Simulation summary

In2SiSe4 (I222) was studied in r2SCAN+rVV10, where its theoretical band gap equals 1.62 eV. Within r2SCAN+rVV10, Hg3MnS2F6 (P-3m1) is found to have a density of 6.55 g/cm³, an energy above competing phases of -1 meV/atom and a cohesive energy of 3.11 eV/atom.